Simulation summary

formula	symmetry	system	theory	remark	result
tetragonal TiVMnFe	P4mm	pressure: 10 GPa	WC	-	mean carrier speed at the Fermi energy 3.758 10⁵ m/s
trigonal AuSbSn2	P-3m1	-	GGA-PBE	doubtful	mean carrier speed at the Fermi energy 9.676 10⁵ m/s
CdSiSb2	P4/mmm	on the lattice of CuSiSb2	GGA-PBEsol	doubtful	mean carrier speed at the Fermi energy 10.43 10⁵ m/s
trigonal NiAgCu	P3m1	-	PW91	doubtful	mean carrier speed at the Fermi energy 4.767 10⁵ m/s
NiCuAl2	P-6m2	on the lattice of AgCuAl2	GGA-PBE	doubtful	mean carrier speed at the Fermi energy 5.647 10⁵ m/s
δ′-niobium nitride	P63/mmc	-	SCAN	doubtful	mean carrier speed at the Fermi energy 4.702 10⁵ m/s
HfZrCSe	R3m	-	r²SCAN	doubtful	mean carrier speed at the Fermi energy 5.553 10⁵ m/s
1T-titanium diselenide	-	-	GGA-PBE	doubtful	mean carrier speed at the Fermi energy 4.205 10⁵ m/s
NiSe	P42/mmc	-1.5% uniaxial strain along [001]	r²SCAN+SOC	-	mean carrier speed at the Fermi energy 2.034 10⁵ m/s
simple cubic antimony	-	pressure: 8 GPa	r²SCAN+D3(BJ)	-	mean carrier speed at the Fermi energy 17.31 10⁵ m/s
CsCl-type ZrRu	-	-	GGA-PBEsol	doubtful	mean carrier speed at the Fermi energy 6.330 10⁵ m/s
rhombohedral PtCoOSe	R3m	-	GGA-PBE	-	mean carrier speed at the Fermi energy 3.144 10⁵ m/s
trigonal RhAgCu	P3m1	-	PW91	doubtful	mean carrier speed at the Fermi energy 3.615 10⁵ m/s
cubic Pt3Fe	Pm-3m	with the lattice vectors of Ni3Fe	GGA-PBEsol	doubtful	mean carrier speed at the Fermi energy 3.719 10⁵ m/s; spin polarisation near the Fermi level -28.53 %
CuSnO2	P4mm	-	LAK	-	mean carrier speed at the Fermi energy 4.566 10⁵ m/s
rhombohedral InAl	R-3m	-	optB88-vdW	doubtful	mean carrier speed at the Fermi energy 13.55 10⁵ m/s
PdAu	R-3m	+1% biaxial strain in the (0001) plane	GGA-PBEsol	-	mean carrier speed at the Fermi energy 4.847 10⁵ m/s; ΔE vs. the undeformed cell 2.533 meV per atom; average in-plane normal stress (+ tensile, − compressive) 2.401 GPa
CsCl-type MgPd	-	+3% strain along [001], no Poisson relaxation	LAK	doubtful	mean carrier speed at the Fermi energy 6.508 10⁵ m/s; ΔE vs. the undeformed cell 3.128 meV per atom
trigonal Mo2RuCo	P3m1	-	GGA-PBEsol	-	mean carrier speed at the Fermi energy 3.320 10⁵ m/s; spin polarisation near the Fermi level -10.26 %; largest local spin magnetic moment μ_spin 0.750 μ_B
L12-ordered Au3Cu	-	+2% strain along [001], no Poisson relaxation	LDA	-	mean carrier speed at the Fermi energy 8.252 10⁵ m/s; ΔE vs. the undeformed cell 3.967 meV per atom; uniaxial stress (tension positive) 4.134 GPa
SnAl3	Cmmm	-	GGA-PBE	doubtful	mean carrier speed at the Fermi energy 11.09 10⁵ m/s
tetragonal cesium triiodide	I4/mmm	-	PBE+D3(BJ)	-	mean carrier speed at the Fermi energy 3.335 10⁵ m/s
L12 Ni3Ge	Pm-3m	-	WC	-	mean carrier speed at the Fermi energy 1.617 10⁵ m/s
orthorhombic Ti2CuAl	Pmmm	-	revPBE	doubtful	mean carrier speed at the Fermi energy 3.030 10⁵ m/s
cubic YSn3	Fm-3m	pressure: 3 GPa	RPBE	doubtful	mean carrier speed at the Fermi energy 6.150 10⁵ m/s
orthorhombic CuTi	Cmcm	-	GGA-PBEsol	doubtful	mean carrier speed at the Fermi energy 2.483 10⁵ m/s
hcp germanium	P63/mmc	-	GGA-PBEsol	doubtful	mean carrier speed at the Fermi energy 14.65 10⁵ m/s; total energy with respect to the Pm-3m structure 65.80 meV per atom
AgIn	P3m1	-0.8% uniaxial strain along [0001]	LDA	-	mean carrier speed at the Fermi energy 9.168 10⁵ m/s
tetragonal Ti2Ag	I4/mmm	with the lattice vectors of Zr2Ag	r²SCAN	-	mean carrier speed at the Fermi energy 3.289 10⁵ m/s
LiCuF2	P4/mmm	-	GGA-PBEsol	-	mean carrier speed at the Fermi energy 2.061 10⁵ m/s
hexagonal HfCrN2	P-6m2	-	r²SCAN+rVV10	-	mean carrier speed at the Fermi energy 1.614 10⁵ m/s
Ag2CuSn	P3m1	-	GGA-PBEsol	doubtful	mean carrier speed at the Fermi energy 9.204 10⁵ m/s